{"compound": "SrCoSb", "space_group": "P63/mmc", "method": "r2SCAN", "remark": "doubtful: the run may have ended in a false, metastable or unconverged electronic or spin state", "DOS near E_F (about ±0.2 eV) [states/eV per atom]": 1.097, "G_H [GPa]": 28.28, "polycrystalline Young's modulus (Hill) [GPa]": 73.87, "single-crystal elastic constant C11 [GPa]": 124.7, "single-crystal elastic constant C12 [GPa]": 74.46, "single-crystal elastic constant C13 [GPa]": 32.55}
{"compound": "trigonal Pb2SnSe3", "space_group": "#164", "method": "r2SCAN", "single-crystal elastic constant C33 [GPa]": 77.29, "single-crystal elastic constant C44 [GPa]": 45.53, "polycrystalline Poisson's ratio ν (Hill average)": 0.255, "speed of sound (longitudinal, polycrystalline) [km/s]": 3.530, "polycrystalline shear wave velocity [km/s]": 2.025, "Θ_D (elastic) [K]": 218.6}
{"compound": "Hf4MgN2O", "space_group": "P-6m2", "method": "LAK", "calculated band gap [eV]": 0.00}
{"compound": "monoclinic NiZr2HfSi4", "space_group": "#6", "system": "-2.25% biaxial strain in the (010) plane", "method": "r2SCAN", "calculated band gap [eV]": 0.00}
{"compound": "tetragonal Bi2NiRuTi2", "space_group": "#122", "system": "-0.8% biaxial strain in the (001) plane", "method": "r²SCAN+SOC", "hole effective mass (harmonic mean over directions) [m₀]": 0.731, "strain energy [meV/atom]": 1.687, "⟨σ_∥⟩ (tension positive) [GPa]": -1.766}
{"compound": "C6H12N2S4", "space_group": "P-1", "method": "HSE06+D3", "lowest photon energy hν with α ≥ 10 μm⁻¹ [eV]": 2.079, "spectral reflectance at 589 nm [%]": 20.45, "589 nm refractive index": 2.522, "extinction coefficient at 589 nm": 0.526, "193 nm refractive index": 2.073, "extinction coefficient at 193 nm": 0.402}
{"compound": "tetragonal NiPt6Fe", "space_group": "#123", "system": "+1% biaxial strain in the (001) plane", "method": "SCAN+rVV10", "remark": "doubtful", "DOS spin polarization near E_F [%]": -14.62}
{"compound": "monoclinic TiZrK2O6", "space_group": "#8", "system": "+1.6% uniaxial strain along [100], other dimensions held", "method": "GW (G0W0 from r²SCAN)", "calculated smallest valence-to-conduction band gap at the same k-point [eV]": 4.589}